Computed values

TaNb2B2 (P4/mbm) ((001) plane strained biaxially by +1.5%) was studied in r²SCAN, where its strain normal to the (001) plane equals -0.862 %.